Computed values

TaGeSi (I4mm, tetragonal), (001)-plane biaxial strain: +0.75%; PBEsol; calculated Eg 0.00 eV [experiment: unstrained TaGeSi (phase not stated): band gap 0 eV (metallic, no gap)]
LaYTaNbO8 (P2, monoclinic); PBEsol; calculated Eg 3.51 eV
LuYAl2O6 (R32, rhombohedral); HSE06@PBE; calculated Eg 7.26 eV
niobium nitride (I41md, tetragonal); HSEsol; calculated Eg 0.85 eV [experiment: NbN (phase not stated): band gap 0 eV (a metal, no gap)]
TaTi3Si4 (Pmmm, orthorhombic); LDA (VWN); calculated Eg 0.00 eV
SrCd2As2 (P-3m1, trigonal), uniaxial strain ε = +1% along [1-100]; r2SCANh; calculated Eg 1.20 eV
In3Al2BN6 (P31m, trigonal), uniaxial strain ε = -0.5% along [0001]; PBE; calculated Eg 0.83 eV
AgBiO2 (R-3m, rhombohedral); B3LYP+SOC; calculated Eg 1.93 eV